1. rocksalt MgO, vanadium dopant on a Mg site, charge +2, spin 1/2, about D4h symmetry, nucleus: V with 6 O at 1.90 to 1.99 Å, part of the defect and with the most spin: HSE06 hybrid DFT (remark: transition-metal guests' couplings missed their lab check; the orbital term is left out, and may be large) weakest principal component of the vanadium-51 hyperfine coupling -12.5 MHz, A(⁵¹V) principal value (second largest in magnitude) -12.5 MHz, strongest principal component of the vanadium-51 hyperfine coupling -346 MHz, core-electron contribution to the ⁵¹V Fermi contact coupling -246 MHz